Computed values

r2SCAN gives DyMn3Si (space group P4/nmm) (remark: 4f moments left out; the magnetic order is undecided) a largest atomic moment of 3.69 μB, a magnetisation of 0.46 T and a size of the spin polarisation at Fermi level of 28 %. r2SCAN predicts that HfZr2N4 (space group I-42d) has a formation energy of -1.76 eV/atom. r2SCAN predicts that tetragonal YTiN2 (space group P4/nmm, No. 129) has a density of 5.19 g/cm³, an energy above competing phases of 310 meV/atom, a cohesive energy of 6.24 eV/atom and a states at Fermi level of 0.54 per eV per atom. r2SCAN+rVV10 predicts that monoclinic Ni3PdSb3 (space group P21/m, No. 11) has a volume of 17.0 Å³/atom. r2SCAN gives orthorhombic Ca2Cu5Co4AuGe4O24 (space group P222, No. 16) a formation energy of -1.41 eV/atom. r2SCAN+U gives monoclinic La2TiO5 (space group P21/m, No. 11) a formation energy of -3.70 eV/atom. r2SCAN predicts that rhombohedral KRuO3 (space group R-3, No. 148) has a net magnetic moment of 0.00 μB/atom. r2SCAN+DMFT at 600 K with J = 0.2 eV and a fixed double counting predicts that trigonal Ti2V2C7S8 (space group P3, No. 143) (j: 0.2, double counting: fixed, bands: r2scan, kelvin: 600) has a magnetic ions' share of the states at the poorer edge of the gap by DMFT, taken as 0 if there is no gap or a wide band sets it of 0.00 %.